DFT results

HISS predicts that H_i near the a-HfO2/a-In3GaZn2O8 interface (amorphous In3GaZn2O8 layer, 3.6 Å away from interface 2, bonded to 1 oxygen when the charge is +1, and to 1 gallium and 1 indium when it is -1, Fermi level at the top of the valence band of amorphous In3GaZn2O8, with respect to H2 molecules) (remark: one site in one model; its depth differs with its charge; not checked against measurements) has an E_f (q = -1) of 4.47 eV. optB88-vdW//rev-vdW-DF2 gives cyclo[CH2CH2CH2CHCHCH] adsorbate on the Si-terminated (112) facet of tetragonal WSi2 (remark: the same calculation in rev-vdW-DF2 missed its lab check) a ΔEf [CH4(g)/H2(g) reference] of 4.23 eV.